Calculated properties

Within revPBE, a sheet of GaInSe2 (+2% uniaxial strain along the shortest lattice vector) is found to have a lowest Γ-point phonon frequency excluding acoustic modes (imaginary reported as negative) of 44.08 cm^-1.